Task: estimate the PET-MAD-S 1.6 (machine-learned potential) result for SrCaAg2 (P4/mmm).
Answer: volume 27 Å³/atom